DFT results

MACE-MPA-0 (machine-learned potential) gives ordered Ba0.5Sr0.5SnSe3 [Imm2] a lowest optical phonon at the zone centre (negative if imaginary) of -46.25 cm⁻¹.